{"compound": "Ta4WRu", "space_group": "P4/mmm, No. 123", "method": "r²SCAN", "ρλ along the c-axis [10⁻¹⁶ Ω m²]": 23.33}
{"compound": "AlGa2Ge", "space_group": "P4/mmm, No. 123", "method": "r²SCAN", "ρλ along the c-axis [10⁻¹⁶ Ω m²]": 5.418}
{"compound": "HfPdNi2Ge2", "space_group": "P4mm", "method": "PBEsol", "ρλ along the c-axis [10⁻¹⁶ Ω m²]": 15.73, "ν_VRH": 0.406, "longitudinal wave velocity of the polycrystalline aggregate [km s⁻¹]": 4.449, "polycrystalline transverse sound velocity [km s⁻¹]": 1.769, "θ_D from elastic constants [K]": 245.4}
{"compound": "BaCaLa2Cu", "space_group": "P4/mmm, No. 123", "method": "r²SCAN", "ρλ along the c-axis [10⁻¹⁶ Ω m²]": 17.05}
{"compound": "Pd4Mo", "space_group": "R-3m, No. 166", "system": "on the lattice of Ta4Mo", "method": "PBEsol", "ρλ along the c-axis [10⁻¹⁶ Ω m²]": 20.12}
{"compound": "Sc2Sn", "space_group": "P63/mmc, No. 194", "system": "on the lattice of Ti2Sn", "method": "r²SCAN", "ρλ along the c-axis [10⁻¹⁶ Ω m²]": 5.459}
{"compound": "CaGeN", "space_group": "P4/nmm", "method": "SOGGA", "remark": "doubtful", "ρλ along the c-axis [10⁻¹⁶ Ω m²]": 104.4}
{"compound": "θ-Al2Cu", "space_group": "I4/mcm", "method": "PBEsol", "ρλ along the c-axis [10⁻¹⁶ Ω m²]": 6.729}
{"compound": "Ni3Ga2Al", "space_group": "P-3m1, No. 164", "method": "r²SCAN", "ρλ along the c-axis [10⁻¹⁶ Ω m²]": 7.520}
{"compound": "Ca4AgZn", "space_group": "P4/mmm", "method": "r²SCAN", "ρλ along the c-axis [10⁻¹⁶ Ω m²]": 15.03}
{"compound": "Be (beryllium)", "space_group": "P63/mmc, No. 194", "method": "PBEsol", "ρλ along the c-axis [10⁻¹⁶ Ω m²]": 23.42}
{"compound": "Sr2CuSi", "space_group": "R3m, No. 160", "method": "r²SCAN", "ρλ along the c-axis [10⁻¹⁶ Ω m²]": 264.2}
{"compound": "CaMgGa3", "space_group": "I-4m2, No. 119", "method": "r²SCAN", "ρλ along the c-axis [10⁻¹⁶ Ω m²]": 32.81}
{"compound": "Ti2Ag2C", "space_group": "R-3m, No. 166", "method": "r²SCAN", "ρλ along the c-axis [10⁻¹⁶ Ω m²]": 29.10}
{"compound": "LaMgPtGe2", "space_group": "I-4m2", "method": "r²SCAN", "ρλ along the c-axis [10⁻¹⁶ Ω m²]": 23.09}
{"compound": "RuAl5", "space_group": "P4/mmm, No. 123", "method": "r2SCAN+rVV10", "ρλ along the c-axis [10⁻¹⁶ Ω m²]": 16.28}